Computed values

silanol-terminated SiO2 (α-cristobalite, (101) face) with 4.9 single ≡Si–OH sites per nm², adsorbed product of the step O-SiMe2(NMe2)* + H → O-SiMe(NMe2)(CH2)* + H2 (earlier: SiMe2(NMe2)2 binds at O-H and loses NMe2 as HNMe2), coverage 0.61 per nm² by r2SCAN on r2SCAN+rVV10 geometries (remark: the product may have lower forms) => ΔE_vac relative to the adsorbate-free surface -0.62 eV
amorphous Al2O3 with 7.2 OH per nm², reacted SiHCl3 (split into Cl2H2OSi (with OH from the slab, with no bond to the surface) and Cl (on Al)), coverage 0.90 per nm² by r2SCAN on r2SCAN+rVV10 geometries (remark: one small patch, and a learned potential made the glass; the surface is metastable, as it has a lower form; other products may be lower) => ΔE_vac relative to the adsorbate-free surface 0.45 eV